Compound & Space group & Theory & Result \\
\hline
BaSr$_{2}$GeO$_{5}$ & I4/mcm & hybrid DFT (HSE06) & average volume per atom 15.5 Å^3/atom \\
Zr2Se & P4/nmm & r2SCAN+rVV10 & shear modulus of elasticity 49 GPa; elastic modulus (E) 126 GPa \\
LiIn$_{4}$Al$_{3}$As$_{6}$Te$_{2}$ & P$\bar{4}$m2 & hybrid DFT (HSE06) & calculated electronic band gap 1.47 eV \\
Ge$_{5}$O(AsO$_{4}$)$_{6}$ & R$\bar{3}$ & r2SCAN+rVV10 & mass density 4.03 g/cc; E$_{hull}$ (compound itself excluded from the hull) 28 meV/atom; cohesive energy 4.56 eV per atom \\